{"compound": "the reaction Ru(EtCp)* + H* → Ru* + EtCpH* on Ru(0001)", "system": "EtCpH: 1-ethylcyclopentadiene", "method": "r2SCAN+rVV10//rev-vdW-DF2", "remark": "the same calculation in rev-vdW-DF2 missed its lab check; the saddle has no imaginary mode on a rigid slab; the saddle is only one stage's, and another may be higher; DFT didn't follow the whole path", "E_a relative to separately adsorbed reactants [eV]": 1.76}